DFT results

## beta′-MoO3 in P21/c, La substituting for Mo (site 2 of 2), 1 in 8
DFT (PBEsol) results
unit-cell parameter a: 7.633 Å
unit-cell parameter b: 7.791 Å
lattice constant c: 11.08 Å
avg. dopant–NN distance (6 neighbors): 2.339 Å
atomic volume change ΔΩ/Ω0: 8.996 %

## RhCuAl2 in Fm-3m, no. 225
DFT (r2SCAN) results
unit-cell parameter a: 5.948 Å

## C40 CrSi2 in P6222, Te substituting for Cr, 1 in 9
DFT (r2SCAN) results
unit-cell parameter a: 4.492 Å
lattice constant c: 6.416 Å
avg. dopant–NN distance (10 neighbors): 2.693 Å
atomic volume change ΔΩ/Ω0: 7.459 %

## MgLa2MnO6 in R-3, no. 148
hybrid DFT (HSE06) results
unit-cell parameter a: 5.502 Å
lattice constant c: 13.23 Å
mass density: 6.505 g/cc
mean NN distance: 2.008 Å
smallest interatomic separation: 1.886 Å

## Cd3Hg3S4Se2 in P3m1, no. 156, point defect As_Se (next to 4 Cd), 1 in 6
DFT (r2SCAN) results
unit-cell parameter a: 4.225 Å
lattice constant c: 20.88 Å
avg. dopant–NN distance (4 neighbors): 2.585 Å
atomic volume change ΔΩ/Ω0: -0.156 %

## RhCo3PtAg in Cm, no. 8, point defect Cu_Ag, 1 in 6
DFT (r2SCAN) results
unit-cell parameter a: 8.741 Å
unit-cell parameter b: 2.703 Å
lattice constant c: 7.423 Å
avg. dopant–NN distance (12 neighbors): 2.637 Å
atomic volume change ΔΩ/Ω0: -1.226 %

## In3Ga3PAs5 in Cm, no. 8, point defect Zn_Ga (site 2 of 3), 1 in 9
DFT (r2SCAN) results
unit-cell parameter a: 15.36 Å
unit-cell parameter b: 4.098 Å
lattice constant c: 9.898 Å
avg. dopant–NN distance (4 neighbors): 2.455 Å
atomic volume change ΔΩ/Ω0: -0.322 %

## BaPdAlSi2 in I-4m2, no. 119, point defect K_Ba, 1 in 5
DFT (r2SCAN) results
unit-cell parameter a: 4.307 Å
lattice constant c: 10.75 Å
avg. dopant–NN distance (16 neighbors): 3.361 Å
atomic volume change ΔΩ/Ω0: -0.955 %

## epsilon-FeSi in P213, Sn substituting for Fe, 1 in 16
DFT (r2SCAN) results
unit-cell parameter a: 4.478 Å
avg. dopant–NN distance (13 neighbors): 2.669 Å
atomic volume change ΔΩ/Ω0: 5.204 %

## HfSi2 in C2/c, Gd substituting for Hf, 1 in 10
DFT (PBEsol) results
unit-cell parameter a: 3.675 Å
unit-cell parameter b: 14.52 Å
lattice constant c: 3.639 Å
avg. dopant–NN distance (10 neighbors): 2.827 Å
atomic volume change ΔΩ/Ω0: 1.943 %

## Nb4SiC2P in P-6m2, no. 187, point defect As_Si, 1 in 4
DFT (r2SCAN) results
unit-cell parameter a: 3.293 Å
lattice constant c: 11.79 Å
avg. dopant–NN distance (6 neighbors): 2.658 Å
atomic volume change ΔΩ/Ω0: 0.369 %

## wurtzite CdTe, point defect Fe_Cd, 1 in 18
DFT (r2SCAN) results
unit-cell parameter a: 4.613 Å
lattice constant c: 7.568 Å
avg. dopant–NN distance (4 neighbors): 2.667 Å
atomic volume change ΔΩ/Ω0: -1.175 %